First-principles data

* single N-for-Ni substitution 0.2 Å under the mixed Al–Ni termination of NiAl(110), nitrogen relaxes away from the ideal site: rev-vdW-DF2 z(N) − z(top atoms of clean surface) 0.01 Å, off-center displacement of N 1.36 Å, shortest N–Ni distance 1.90 Å, shortest N–Al distance 1.91 Å, N Bader charge -1.99 e, greatest distance moved by a host atom 0.36 Å
* neutral loss of CF3 on electron ionization of gaseous C2F5Cl (products: CF2Cl⁺ + CF3 + 2 e⁻), parent molecule: chloropentafluoroethane: ωB97M-V//ωB97X-D3(BJ) 0 K thermochemical threshold energy 12.41 eV
* β-Ga2O3 (C2/m), interstitial O next to interstitial O, charge -2, atom: O with 4 Ga at 1.92 to 2.19 Å and 1 O at 2.25 Å, 2.3 Å from the defect: HSE06 ΔSCF on r²SCAN geometries (remark: such values missed their lab check) O 1s binding energy shift with respect to the corresponding site in the pristine bulk -1.26 eV, O 1s core-level binding energy shift relative to the average over O sites in the perfect crystal -1.16 eV
* Si-Si bond breaking in Si(OSiH3)3-SiH3 (cluster model of Si with a native oxide overlayer, etchant: HF2⁻, solvent: water), extra explicit waters: 3, etchant: 1 M, mechanism: associative: PBE0-D3(BJ)/SMD//B3LYP-D4 (remark: this method missed its lab check) G(reactant complex) − G(separated reactants) at 25 °C 36.0 kJ mol⁻¹, relative Gibbs energy of TS1 (Si-F formation, 25 °C, separated reactants taken as zero) 55.7 kJ mol⁻¹, Gibbs free energy of the first intermediate (adduct) relative to the separated reactants at 25 °C 43.4 kJ mol⁻¹, free energy of the Si–Si cleavage transition state TS2 at 25 °C relative to the reactants at infinite separation 82.8 kJ mol⁻¹, free energy of intermediate 2, with the bond cleaved and a new group on the centre, relative to the isolated reactants at 25 °C 60.0 kJ mol⁻¹, free energy of the third transition state (2 hydrogen transfers) relative to the isolated reactants at 25 °C 62.0 kJ mol⁻¹
* amorphous In-Ga-Zn oxide (In:Ga:Zn = 4:2:3), O atom (bonded to 3 In and 1 Zn at 2.00 to 2.29 Å), defect-free, quenched sample 1: r²SCAN with semicore states (remark: such values missed their lab check; a learned potential made the glass) ¹⁷O C_Q -2.04 MHz
* amorphous In-Ga oxide (In:Ga = 1:1), O atom (bonded to 2 In and 2 Ga; 3.95 Å from the defect) at an O vacancy (charge +2; the missing O was bonded to 1 In and 2 Ga; nearest metals In at 2.1 Å, Ga at 2.2 Å, Ga at 2.3 Å, Ga at 2.7 Å and Ga at 3.2 Å): r²SCAN (remark: such values missed their lab check; a learned potential made the glass; includes a lasting rearrangement of the glass) ¹⁷O C_Q -3.57 MHz, electric field gradient asymmetry parameter 0.22
* monoclinic HfO2(001) on amorphous SiO2, Hf atom (bonded to 6 O at 2.03 to 2.25 Å and 1 H at 2.04 Å; bonded to the added H; 1.0 Å into the monoclinic HfO2 from the interface) at an O vacancy with added 2 H (charge 0; 0.3 Å into the amorphous SiO2 from the interface) in a stack: r²SCAN ΔSCF on HSE06 geometries (remark: atoms' shifts narrowly missed their lab check; one small model of the interface; atoms move off their sites; the frozen core made Hf's shifts 21% too large in test molecules) Hf 4f BE shift vs. the mean BE inside defect-free m-HfO2 0.16 eV
* am-InGaZnO4, O atom (bonded to 2 Ga and 2 Zn; 3.98 Å from the defect) at an O vacancy (charge 0; the missing O was bonded to 2 In, 1 Ga and 1 Zn; nearest metals In at 1.9 Å, Zn at 2.0 Å, Ga at 2.0 Å, In at 2.1 Å and Zn at 3.3 Å): LAK on r²SCAN geometries (remark: such values missed their lab check; a learned potential made the glass; the sign means little, as η is near 1) ¹⁷O C_Q -2.66 MHz
* splitting of chemisorbed SiI4 into adsorbed SiI3 and an iodine adatom on Si-terminated MoSi2(112) with the tetragonal structure: RPBE//rev-vdW-DF2 (remark: an adsorbate has partly split; the saddle is mainly another motion than the bond's breaking) energy barrier for the surface reaction from the adsorbed initial state 0.68 eV
* initially bare cubic TaN(100) after substitution of 5.2 N per nm², each by 3 F, 0.77 nm² slab cell: r²SCAN+rVV10 (remark: a rebuilt layer, which a real surface needn't reach; r2SCAN+rVV10's magnetism here may be an artefact; the slab may be too thin; the starting surface has a lower form) average Bader charge of added F bonded to 2 Ta, at least one of which lies more than 0.6 Å above it -0.77 e, average d(F–Ta) (added F bound to 2 Ta, one or more of which sit over 0.6 Å above it) 2.083 Å
* bare copper(111), tricarbonyl(2,3-dimethylbutadiene)ruthenium adsorbed on a full inhibitor layer of butylphosphonic acid (bound by BuPO3H2 → PC4H10O3* + ½ H2; 5.4 per nm²), less one molecule per cell,, in-plane cell area 1.48 nm²: transition-state theory on optB88-vdW//r²SCAN+rVV10 (remark: not checked against measurements; the reference layer relaxed to a lower form; with estimated vibrations) log10 of the rate coefficient for molecular desorption in s⁻¹ at 150 °C 12.2
* Se-site P in free-standing 1T-ZrSe2 single layer: rev-vdW-DF2 (remark: a shallow level, mostly set by the cell's size; depends on the cell's size; one charge is never the lowest in HSE06 (negative U); such values missed their lab check) acceptor level (0/-) above Ev 0.16 eV, acceptor level (0/-) below Ec 0.30 eV, ε(0/-1) vs. vacuum -5.60 eV